DFT results

## (100)-oriented BaSrCdPBi surface (space group Cmc2₁), 4.6 Å thick layer
DFT-PBEsol results
surface energy: 0.67 J/m2